Computed values

At the PET-OMAD-S (machine-learned potential) level, Ti2MoAu in Fm-3m shows a compression modulus of 174 GPa.
According to r2SCAN, the point defect As_Sn in Nb6FeSn2 in P31m (1 of 6 replaced) has a N(E) within ~0.4 eV of EF of 0.663 states/eV per atom.
At the HSE06+D3 level, a two-dimensional (2D) nanosheet of YFBr2 in Immm (3L) shows a theoretical bandgap of 4.96 eV.
According to SCAN+rVV10, MoVS4 in Cm has a N(E) within ~0.2 eV of EF of 0.454 states/eV per atom.
At the LDA level, La2Ag2Al3 in C2/m shows a N(E) within ~0.4 eV of EF of 0.634 states/eV per atom.
At the HSE06 level, TaTi2Mo5 in Fmmm shows a N(E) within ~0.4 eV of EF of 0.787 states/eV per atom.
According to r2SCAN, the (010) facet of HfTiNiSi3 in Amm2 (7.4 Å thick) has a work function φ of 4.44 eV.
According to r2SCAN, La2Au4Al3Si in P-4m2 has a lattice parameter a of 4.439 angstrom and a unit-cell parameter c of 10.38 angstrom.